1. NaLiAl2O4(010) slab [C2/m, #12], 5.7 Å thick: PBE VBM depth below vacuum 5.6 eV